DFT results

When TeO3 (tellurium trioxide) [P321] (carriers: electrons) is calculated with hybrid DFT (HSE06), the m_e* (HSE06, lightest direction) is 0.32 m_0, the HSE06 electron effective mass along the heaviest direction is 4.09 m_0, the assured electron DOS mass m_de calculated with the HSE06 hybrid functional is 0.49 m_0, the electron Fermi-surface complexity factor calculated with the HSE06 hybrid functional is 1.1, the assured HSE06 conduction-band complexity factor is 1.1 and the smallest HSE06 direct gap between the first and second conduction bands near the band edge is 0.65 eV. When wurtzite-derived cadmium germanium nitride (carriers: electrons) is calculated with hybrid DFT (HSE06), the m_e* (HSE06, lightest direction) is 0.18 m_0, the HSE06 electron effective mass along the heaviest direction is 0.20 m_0, the n-type DOS effective mass m_d* at the HSE06 level is 0.18 m_0, the assured electron DOS mass m_de calculated with the HSE06 hybrid functional is 0.18 m_0, the electron Fermi-surface complexity factor calculated with the HSE06 hybrid functional is 1 and the assured HSE06 conduction-band complexity factor is 1. We ran hybrid DFT (HSE06) on ordered Mg1.5Zn1.5InNS3 [Pca2_1] (carriers: electrons) and found that its m_e* (HSE06, lightest direction) is 0.18 m_0, its assured electron DOS mass m_de calculated with the HSE06 hybrid functional is 0.40 m_0, its electron Fermi-surface complexity factor calculated with the HSE06 hybrid functional is 1.5, its assured HSE06 conduction-band complexity factor is 1.5, its smallest HSE06 direct gap between the first and second conduction bands near the band edge is 1.78 eV and its minimum vertical separation between the two lowest conduction bands near the CBM (HSE06, up to 5 eV) is 1.78 eV.